Q: What does r2SCAN give for PtIn₄ (space group I4/mmm)?
A: The real part of the dielectric constant at a wavelength of 633 nm is -10 and the imaginary part of the relative permittivity at 633 nm is 21.

Task: estimate the r2SCAN result for Sc₃HfRu₄ (space group R-3m).
Answer: unscreened plasma frequency 6.42 eV, Fermi velocity vF (rms) 6.67 ×10⁵ m/s, interconnect figure of merit ρλ 8.68 ×10⁻¹⁶ Ω m², lowest free-carrier plasma energy 6.40 eV, maximum plasma energy ħω_p 6.42 eV and ρλ product along the best axis 8.65 ×10⁻¹⁶ Ω m²

Task: estimate the r2SCAN result for Ca2MgCu3Ga4 (space group P-4m2).
Answer: absorptive part of the interband relative permittivity at 0.5 eV 76, absorptive part of the interband relative permittivity at 0.75 eV 37, absorptive part of the interband relative permittivity at 1 eV 25, absorptive part of the interband relative permittivity at 1.25 eV 18, absorptive part of the interband relative permittivity at 1.5 eV 16 and absorptive part of the interband relative permittivity at 2 eV 11

Q: What does r2SCAN give for Ti₅VCo₄ (space group P4/mmm)?
A: The average atomic basin volume of titanium from Bader analysis is 10.5 Å^3, the average atomic basin volume of vanadium from Bader analysis is 16.7 Å^3 and the average atomic basin volume of cobalt from Bader analysis is 17.0 Å^3.

Q: What does r²SCAN+rVV10 shifted to the HSE06 gap give for C₄H₇N₃O₄S (space group P2₁/c)?
A: The index of refraction at 24° to the a-axis for a wavelength of 589 nm is 1.67, the index of refraction for b-polarized light (589 nm) is 1.74 and the n(589 nm) at 47° from c is 1.83.

Task: estimate the r2SCAN result for Y6PtAg5 (space group Cmmm).
Answer: stiffness coefficient c11 121 GPa, stiffness coefficient c12 55.3 GPa, stiffness coefficient c13 61.0 GPa, stiffness coefficient c22 119 GPa, stiffness coefficient c23 61.6 GPa and stiffness coefficient c33 112 GPa

Task: estimate the r2SCAN result for La₂Zn₂Ga (space group Cmmm).
Answer: shortest Zn–Zn distance 2.62 angstrom, first-neighbor distance r(Zn–Ga) 2.75 angstrom and shortest La–La distance 3.14 angstrom

Task: estimate the r2SCAN result for MnCuAu (space group I4mm).
Answer: Bader partial charge averaged over Mn sites 0.88 e, Bader partial charge averaged over Cu sites -0.04 e and Bader partial charge averaged over Au sites -0.84 e

Task: estimate the r2SCAN result for Pt₆InAs (space group P4/mmm).
Answer: theoretical bandgap 0.00 eV

Q: What does r2SCAN give for Fe₂CoIr₃ (space group Cmmm)?
A: The unscreened plasma frequency is 2.03 eV, the Fermi velocity vF (rms) is 2.20 ×10⁵ m/s, the interconnect figure of merit ρλ is 34.1 ×10⁻¹⁶ Ω m², the lowest free-carrier plasma energy is 1.85 eV, the maximum plasma energy ħω_p is 2.12 eV and the ρλ product along the best axis is 29.7 ×10⁻¹⁶ Ω m².

Q: What does r²SCAN + SOC give for HgInSeI (space group P3m1)?
A: The valence-band spin splitting Δv is 0.00 meV, the valence-band spin-splitting coefficient α is 0.07 eV Å, the CB spin splitting is 0.00 meV and the spin-splitting parameter α of the conduction band is 0.11 eV Å.

Task: estimate the r²SCAN+rVV10 result for C₆H₁₃Cl₂NO₂PtS (space group P-1).
Answer: effective hole mass 10° away from the [110] direction 6.8 mₑ, effective hole mass 19° away from the [1−10] direction 12 mₑ and m* of holes at 16° from the normal to (001) 32 mₑ

Q: What does r²SCAN+rVV10 give for CuIn₂PSe₂ (space group I-4m2)?
A: The In NQCC (absolute value) is 83.5 MHz, the max. NQR freq. (In) is 12.8 MHz, the electric field gradient Vzz at P is 0.29 ×10²¹ V/m², the EFG asymmetry parameter η at the P site is 0.00, the electric field gradient Vzz at Se is -15.2 ×10²¹ V/m² and the EFG asymmetry parameter η at the Se site is 0.56.

Task: estimate the r2SCAN result for VO2F (space group Cc).
Answer: average atomic basin volume of vanadium from Bader analysis 6.5 Å^3, average atomic basin volume of oxygen from Bader analysis 14.4 Å^3 and average atomic basin volume of fluorine from Bader analysis 13.2 Å^3

Q: What does r²SCAN+U give for β-NaTiP₂O₇?
A: The dE_g/dP is -4.3 meV/GPa, the theoretical volumetric deformation potential of the energy gap is 0.30 eV, the theoretical hydrostatic deformation potential of the lowest direct gap (dE/d ln V) is 0.15 eV, the normalized volume derivative of the magnetic moment, (V/M)(dM/dV) is 0.06 and the K is 68.9 GPa.

Q: What does r2SCAN give for TiPtGa₂ (space group Cmcm)?
A: The ΔEf is -0.67 eV atom⁻¹.

Q: What does r2SCAN give for Ni₄CoFeS₈ (space group F-43m)?
A: The magnetization M is 0.17 Bohr magnetons per atom.

Q: What does r²SCAN+U give for Bi₃CoO₇ (space group Ama2)?
A: The conduction-band density-of-states effective mass is 2.7 mₑ, the CB effective density of states at 300 K is 1.1e+20 cm^-3, the E_CB2 − E_CB1 is 0.12 eV, the hole effective mass is 2.3 mₑ, the valence-band density-of-states effective mass is 5.2 mₑ and the VB effective density of states at 300 K is 3e+20 cm^-3.

Task: estimate the r2SCAN result for SmAlGe (space group I41md).
Answer: Bader partial charge averaged over Sm sites 1.38 e, Bader partial charge averaged over Al sites 1.04 e and Bader partial charge averaged over Ge sites -2.42 e

Q: What does r2SCAN give for CaMnFeGe₂ (space group I-4m2)?
A: The 3d orbital population per Mn atom (occupied states) is 5.7, the barycentre of the filled part of the Mn 3d band referenced to the Fermi energy is -2.96 eV, the 3d orbital population per Fe atom (occupied states) is 6.7, the barycentre of the filled part of the Fe 3d band referenced to the Fermi energy is -2.89 eV, the 4s orbital population per Ge atom (occupied states) is 1.5 and the barycentre of the filled part of the Ge 4s band referenced to the Fermi energy is -9.02 eV.

Q: What does r2SCAN give for Rb₂HgO₂ (space group I4/mmm)?
A: The G is 12.6 GPa, the Young's modulus is 33.1 GPa, the Poisson's ratio ν is 0.31, the ρ is 5.50 g/cm³, the K is 27.3 GPa and the universal anisotropy index A^U is 1.1.

Task: estimate the r2SCAN result for Y₂Pd₄Ga₃Al (space group P-4m2).
Answer: first-neighbor distance r(Pd–Ga) 2.47 angstrom, first-neighbor distance r(Pd–Al) 2.55 angstrom and first-neighbor distance r(Y–Pd) 3.12 angstrom

Task: estimate the r2SCAN result for CaY₂O₄ (space group Pnma).
Answer: electric field gradient Vzz at Ca 1.67 ×10²¹ V/m², EFG asymmetry parameter η at the Ca site 0.06, Ca NQCC (absolute value) 1.64 MHz and max. NQR freq. (Ca) 0.352 MHz

As measured, AgO (P21/c) has a density of 7.5 g/cm³ (298 K).
Q: What does r2SCAN give for AgO (space group P4₂/mmc)?
A: The ρ is 7.08 g/cm³.